Simulation summary

Task: estimate the MACE-MPA-0 (machine-learned potential) result for HfSn (#221).
Answer: formation energy -0.07 eV per atom

Task: estimate the DFT-PBE result for ordered Sc0.5Ga0.5N (#164) (remark: doubtful: it includes the strain energy of another functional's geometry).
Answer: formation energy -0.93 eV per atom

Q: What does SevenNet-l3i5 (machine-learned potential) give for HfZrAlN3 (#156)?
A: The formation energy is -1.47 eV per atom.

Q: What does DFT-PBE give for GeSiC2 (P3m1)?
A: The formation energy is 0.07 eV per atom.

Q: What does PET-OMat-S (machine-learned potential) give for AgPdSi2 (#63)?
A: The formation energy is -0.07 eV per atom.

Q: What does SevenNet-l3i5 (machine-learned potential) give for HgPbO3 (R32)?
A: The formation energy is -0.57 eV per atom.

Task: estimate the DFT-PBEsol result for Ru2Ir (#71) (remark: doubtful: it includes the strain energy of another functional's geometry).
Answer: formation energy 0.02 eV per atom

Task: estimate the SevenNet-0 (machine-learned potential) result for SiGe (R3m).
Answer: formation energy -0.01 eV per atom